Q: What does HISS give for H_i in a-Al-Sn-Zn-O (Al:Sn:Zn = 1:2:4) (mean across sites) (remark: a learned potential made the glass; not checked against measurements; some of its traps are shallow in r2SCAN, and may ionise in a larger cell)?
A: The total energy of the O–H configuration with two electrons trapped nearby minus that of the hydride, both at charge -1 is -0.67 eV.